First-principles data

FeOF<sub>3</sub> (P-1)
functional: r²SCAN + SOC
magnetocrystalline anisotropy coefficient: 0.12 MJ/m³
MCA energy: 0.054 meV per magnetic atom

La<sub>2</sub>TiPd<sub>3</sub>As<sub>4</sub> (P-4m2)
functional: r²SCAN + SOC
magnetocrystalline anisotropy coefficient: -0.082 MJ/m³
MCA energy: -0.10 meV per magnetic atom
spin magnetization: 0.07 T